First-principles data

- Hg2Be2SeTe3 in P3m1: HSE06 calculated smallest direct gap 0.458 eV
- ZnVPO6 in Cm: M06-SX calculated smallest direct gap 4.768 eV
- C10H10Cl6IN2P in C2/m: RS-DDH calculated smallest direct gap 4.658 eV
- Pb2B2SiO7 in P-421m: LDA calculated smallest direct gap 3.245 eV
- C14H16Ag2N6O8 in P-1, at 2 GPa: GW (G₀W₀@r²SCAN) calculated smallest direct gap 5.017 eV
- KLiNb2O6 in Amm2: rSCAN calculated smallest direct gap 3.301 eV
- CuIn4AlTe8 in P-42m: B3LYP calculated smallest direct gap 1.401 eV
- HfZr3O8 in R-3m: evGW0@r²SCAN calculated smallest direct gap 5.521 eV
- C14H14Cl2N2O4Pt in C2/c: DD-r²SCANH calculated smallest direct gap 5.014 eV
- Li2BiSbS2Cl4 in Amm2: HSE06+D3 calculated smallest direct gap 2.899 eV, median energy of the optical transitions 6.534 eV
- LiBSe2 in I-42d, -1.5% uniaxial strain along [001]: DD-r²SCANH calculated smallest direct gap 3.231 eV, median energy of the optical transitions 7.324 eV
- Li2SrGeS3Se in Cm: HSE06 calculated smallest direct gap 2.975 eV, hole mass (harmonic mean over directions) 0.780 m_e
- MgHg2Be2Se5 in I-4m2: evGW0@r²SCAN calculated smallest direct gap 1.836 eV
- HfSn2TiS8 in C2/m: r²SCANh calculated smallest direct gap 1.038 eV
- TlPbIBr2 in Cmc21: optPBE-vdW calculated smallest direct gap 2.520 eV
- C14H14B2N2O12Pt in P-1, at 3 GPa: HSE06+D3(BJ) calculated smallest direct gap 2.691 eV